First-principles data

compound; space group; system; method; remark; result
CsAlSeTe; #69; uniaxially strained by -1.5% along [010]; DFT-PBE; -; "hole mass (harmonic mean over directions) 0.566 m_e; energy relative to the unstrained cell 0.461 meV/atom; uniaxial stress, positive in tension -0.261 GPa"
HZO (HfZrO4); #14; -; vdW-DF-cx; doubtful: it includes the strain energy of another functional's geometry; energy relative to the R-3m structure 16.82 meV/atom
YPt2SnP; #129; -; DFT-r2SCAN; -; density of states within about 0.2 eV of the Fermi level 0.397 states/eV per atom
AgCuN; #187; -; rSCAN; doubtful: it includes the strain energy of another functional's geometry; formation energy 0.6 eV per atom
PtNi2GeSi2; #6; -; DFT-PBEsol; -; "density 9.467 g/cm³; mean distance to the nearest neighbour 2.387 Å; lattice constant a 4.857 Å; lattice constant b 3.298 Å; lattice constant c 9.664 Å; β of the conventional cell 90.08 °"
HgBe7Te8; Pm; -; SevenNet-0 (machine-learned potential); -; lowest optical phonon at the zone centre (negative if imaginary) 26.98 cm⁻¹
In2Ga2P3Sb; #6; -; PBE+D3(BJ); -; calculated band gap 0.0 eV
GaAl5As6; Pmm2; -; GFN1-xTB (tight binding); -; volume 22 Å³ per atom
CuZnO2; #46; -; SevenNet-0 (machine-learned potential); -; bulk modulus 131 GPa
GeSi3O8; C2/m; +2% biaxial strain in the (100) plane, other dimensions held; DFT-PBEsol; -; "hole mass (harmonic mean over directions) 1.270 m_e; energy relative to the unstrained cell 13.41 meV/atom; mean in-plane stress, positive in tension 13.16 GPa"
SrCaCu2O4; #139; biaxially strained by +0.5% in the (001) plane; DFT-PBE; -; "lattice constant a 5.567 Å; lattice constant c 6.682 Å; density 5.113 g/cm³; mean distance to the nearest neighbour 2.121 Å; shortest distance from O to its first shell of neighbours 1.968 Å; longest distance from O to its first shell of neighbours 1.968 Å"
Co4NiSi10; #71; -; LAK; doubtful: it includes the strain energy of another functional's geometry; formation energy -0.2 eV per atom
MgHgTe2; Fd-3m; -; r2SCAN+D3(BJ); doubtful: it includes the strain energy of another functional's geometry; energy relative to the P4/mmm order 53.80 meV/atom
MnFeCo2Ni4; #25; -; DFT-PBEsol; -; "density of states within about 0.2 eV of the Fermi level 1.061 states/eV per atom; spin polarisation near the Fermi level -5.81 %; largest spin moment on one atom 2.733 μB"
CaCo2CO; #69; -; vdW-DF-cx; -; density of states within about 0.2 eV of the Fermi level 0.477 states/eV per atom
Ru4PtNi3; #123; -; DFT-PBE; doubtful: it includes the strain energy of another functional's geometry; formation energy 0.2 eV per atom